First-principles data

RbCaVI2Cl4 (C2) by r2SCAN => formation energy from the elements -1.9 eV per atom
Tl4ZnHgSn2S8 (P2) by SCAN+rVV10 (remark: doubtful: it includes the strain energy of another functional's geometry) => formation energy from the elements -0.5 eV per atom
V5Al (Cmmm) by HSE06 => formation energy from the elements -0.2 eV per atom
Zr6MoRh (I4/mmm) by r2SCAN => formation energy from the elements -0.2 eV per atom
HfPd2Cu (P4/mmm) by HSE06 (remark: doubtful: it includes the strain energy of another functional's geometry) => formation energy from the elements -0.7 eV per atom
Hf3TiSe5Te3 (P3m1) by r2SCAN (remark: doubtful: it includes the strain energy of another functional's geometry) => formation energy from the elements -1.3 eV per atom
ZrIrAs (P-6m2) by r2SCAN => formation energy from the elements -0.9 eV per atom
ZrIrGa2 (Cmcm) by r2SCAN => formation energy from the elements -0.8 eV per atom